| Crystal | System | Functional | Remark | Result |
|---|---|---|---|---|
| bimolecular gas-phase exchange RhF6 + Si2H6 → RhHF5 + SiH3SiH2F | - | PW6B95-D3(BJ)//ωB97X-D3(BJ) | not checked against measurements; a species has a lower, rearranged form | reaction enthalpy at 298 K -176.3 kJ/mol |
| reactant complex of the gas-phase ligand exchange Sn(N(CH3)2)4 + AlH3 → SnH(N(CH3)2)3 + AlH2(N(CH3)2) | singlet spin state | ωB97X-D3(BJ) | - | entropy at 298 K and 1 bar relative to the separated reactants -158.0 J/(mol K); Sn-Al distance (additional bond between the two reactants) 3.01 Å; Sn-Al Mayer bond order (additional bond between the two reactants) 0.15; total Hirshfeld charge on the first reactant's atoms 0.22 e |
| hydrogenated amorphous silicon, with 10% H (modelled as H12Si108) | reaction Si-Si + H2 → Si-H + H-Si of one molecule with one Si-Si bond, at one 2.36 Å bond picked as typical, with the attacked Si bonded to 4 Si, and the leaving Si to 4 Si at angles of 88°, 102° and 111° to the bond | r²SCAN+rVV10 | this method missed its lab check on reaction energies; a learned potential made the glass; other bonds change too; some cells of the glass have a lower form | reaction energy (from the free gas and the empty glass, negative if favourable) 0.97 eV |
| a (001) superlattice of rutile TiO2 and GeO2 | 7 and 1 cation planes in turn, stress-free, space group C2/m, the ideal rutile cell's axes a ≤ b | PBEsol on r²SCAN+rVV10 geometries | this method missed its lab check | optical permittivity along a 6.91; optical permittivity along b 6.91; optical permittivity along c 8.20 |